Calculated properties

Within PET-MAD-S 1.6 (machine-learned potential), a neutral As vacancy (4-fold site) in La2Ir4CuAs3 (P-4m2) (40-atom cell, from the pure elements) is found to have a formation energy of 2.9 eV.
Within HSE12s, a slab model of the (111) surface of La₆CSb₂ (about 12 Å thick (on the ordered crystal's own axes), with Y for the outermost La) is found to have a work function of 3.5 eV.
Within HISS, the (010) face of monoclinic Cu₉Ag (#12) (5.4 Å film) is found to have a calculated band gap of 0.0 eV.
Within MACE-MPA-0 (machine-learned potential), the (010) surface of alpha-PbO2 (Pbcn) (8.9 Å film) is found to have a surface energy of 0.8 J/m2.
A neutral P vacancy (next to 1 B) in Ga3Al2B3P8 (P222) (32-atom cell) was studied in DFT-HSE06 (remark: doubtful), where its net spin moment of the cell equals 0.500 μB and its largest spin moment on one atom equals 0.060 μB.
Within DFT-HSE06, W-site Ru (Ru_{W}) in tetragonal barium tungsten oxide (25% Ru) is found to have a lattice constant a of 5.637 Å, a lattice constant c of 12.79 Å, a mean distance from the doped site to its 4 nearest neighbours of 1.758 Å and a change in volume per atom of -0.225 %.
Within WC, the (0001) surface of SnNi2Se3 (P-3m1) (5.1 Å film) is found to have a calculated band gap of 0.0 eV.
SnTaNbO6 (Cm) was studied in DFT-r2SCAN, where its volume equals 15 Å³/atom.
Within DFT-HSE06, the (110) surface of CdHg2Se2Te (Cmc21) (19.8 Å film) is found to have an ionization energy of 5.7 eV.
The (100) face of orthorhombic Al₂In₃N₂P₃ (#44) (7.5 Å film) was studied in vdW-DF2, where its ionization energy equals 5.1 eV.
orthorhombic Be₄SO₃ (#74) was studied in DFT-PBEsol, where its onset of strong absorption (10 per μm) equals 6.126 eV, its reflectance at 589 nm equals 11.70 %, its refractive index at 589 nm equals 2.040, its extinction coefficient at 589 nm equals 0.000, its refractive index at 193 nm equals 2.761 and its extinction coefficient at 193 nm equals 0.307.
Within DFT (LDA), Mo4S5Se2Te (Pm) (remark: doubtful: it includes the strain energy of another functional's geometry) is found to have a formation energy of -0.9 eV/atom.